Calculated properties

crystal & space group & case & theory & result \\
\hline
Ca2RuNbO6 & P4/mmm & - & PW91 & density of states within about 0.2 eV of the Fermi level 0.236 states/eV per atom; spin polarisation near the Fermi level -51.42 %; largest spin moment on one atom 0.855 μB \\
CrSi (chromium silicide) & P2_13, cubic & [111] axis strained uniaxially by +1.5% & DFT-PBEsol & density of states within about 0.2 eV of the Fermi level 1.066 states/eV per atom; energy relative to the unstrained cell 2.618 meV/atom; uniaxial stress, positive in tension 4.835 GPa \\
Ba-I & - & - & WC & density of states within about 0.2 eV of the Fermi level 1.284 states/eV per atom \\
NbSe2 (niobium selenide) & - & nanosheet, ε_biax = -0.75% in plane & DFT-r2SCAN & density of states within about 0.2 eV of the Fermi level 0.876 states/eV per atom; energy relative to the unstrained cell 2.055 meV/atom; mean in-plane stress, positive in tension -1.025 N/m \\